Simulation summary

HSE12s run on CsSnF2Br(010) in Cm, #8, 7.1 Å film finished: electron affinity (EA) = 2.18 eV
r²SCAN run on GaAl4AsSb4(11-20) in R3m, #160, 6.4 Å film finished: electron affinity (EA) = 4.82 eV